Calculated properties

- gallium(III) arsenide (F-43m), under [211] uniaxial tensile stress: r2SCAN minimum Ga–As distance at maximum stress among atoms that are neighbors in the unstrained crystal 2.45 Å, d_max(Ga–As) at peak stress over pairs that are neighbors at zero strain 2.80 Å